HfNbN2 (space group Pmma, orthorhombic) by MS-B86bl => theoretical band gap 0.0 eV
Zr6AlGa2C3 (space group C2/m) by AM05 => electronic DOS in a window of about ±0.4 eV centered on the Fermi energy 0.408 states/eV per atom
BaMoBiO6 (space group P312) by SevenNet-l3i5 (machine-learned potential) => mean atomic volume 18 Å^3/atom
Al5NP4 (space group Imm2, orthorhombic) by DFT-PBEsol (remark: without LO-TO splitting) => top zone-centre optical mode 647 cm-1